Simulation summary

Within r2SCAN+D3(BJ), monoclinic HfZrSeO5 in Pm is found to have an average volume per atom of 13.2 A^3/atom.
Within PET-OMat-S (machine-learned potential), the (100) surface of LaRuNiAs2 in P4/nmm (4.2 Å film) is found to have a specific surface energy of 1.05 J m-2.
A neutral molybdenum antisite on the tellurium site (Mo(Te)) (site 2 of 6) in monoclinic WMo3S2Te6 in Cm (24 atoms/cell) was studied in GGA-PBEsol, where its calculated energy of the lowest unoccupied state relative to the highest occupied state equals 0.000 eV.
Within mTASK, the (110) surface of PaCl4 in I41/amd (8.8 Å film) is found to have a net spin moment of 0.20 μB/atom.
In substituting for Po in Rb2PoBr6 in Fm-3m (1 in 4) was studied in vdW-DF2 (remark: doubtful: the moment doesn't fit the electron count, so bands are partly filled on this k-mesh), where its total spin magnetic moment of the cell equals 0.643 Bohr magnetons and its highest spin moment of any atom equals 0.051 Bohr magnetons.
Within HSE, LiAl2Pt3Pd6 in C2/m is found to have a calculated band gap Eg of 0.00 eV.
chalcopyrite AGS was studied in revPBE0, where its calculated maximum gap around the Fermi energy equals 3.023 eV and its calculated energy of the lowest unoccupied state relative to the highest occupied state equals 3.023 eV. Measurements on it find a band gap of 2.56 eV.
Zr substituting for Ti (14-fold site) in Ti6Ga2C in P-62m (1 in 18) was studied in r²SCAN, where its substitution energy E_sub equals 0.57 eV.
Within r²SCAN, the tetragonal RuPt4Pd(110) surface in P4/mmm (d_slab = 5.8 Å) is found to have a mean distance to the closest neighbouring atom of 2.685 Å, a film thickness (nucleus to nucleus) of 4.033 Å and a minimum nearest-neighbour distance of 2.609 Å.
Within r²SCAN, a neutral silver antisite on the tellurium site (Ag(Te)) (4-fold site) in rhombohedral ScAgTe2 in R3m (pure-element reservoirs, 28-atom supercell) is found to have an energy of formation of 3.44 eV.
tetragonal Ti3O4 in I4/mmm was studied in r2SCAN+D3(BJ)-ATM, where its electronic density of states near the Fermi level (within about 0.4 eV) equals 0.354 states/eV per atom.
BaInTaO5 in C2/c was studied in r2SCAN+D3(BJ)-ATM, where its formation energy equals -2.78 eV per atom.